Computed values

With transition-state theory on r2SCAN+rVV10, we obtain for the reaction Ru(PhEt)(Et-chd·H)* + H2 → RuH(PhEt)(Et-chd·H)* + H* (with that H on an atom that held the fragment) on amorphous HfO2 surface with OH groups at a density of 6.7 nm⁻², following the adsorption step Ru(PhEt)(Et-chd) + O-H* → O-Ru(PhEt)(Et-chd·H)* (1.19 nm² cell, gas at 10 Pa) (remark: not checked against measurements; a lower path may exist; one patch of a glass that a learned potential made; the precursor's own reaction is doubtful; with estimated vibrations) a log10 of the prefactor of the reaction from the adsorbed state in s⁻¹ (250 °C) of 11.9 and a log10 of the rate constant of the reaction from the adsorbed state in s⁻¹ (250 °C) of 0.6. Calculations on the reaction Mo(PhEt)(PhEt·H)* + H2 → MoH(PhEt)(PhEt·H)* + H* (with that H on an atom that held the fragment) on β-Si3N4(0001) with 6.0 OH and 6.0 NH per nm², carrying the product of O-H* + Mo(PhEt)2 → O-Mo(PhEt)(PhEt·H)* (1.50 nm² cell) with r2SCAN+rVV10 (remark: not checked against measurements; a lower path may exist; the reference surface relaxed to a lower form; the slab has a lower form; the surface rearranged as it relaxed) yield an activation barrier (from the adsorbed state) of 0.96 eV and a transition-state energy (relative to the separated reactants) of 0.90 eV.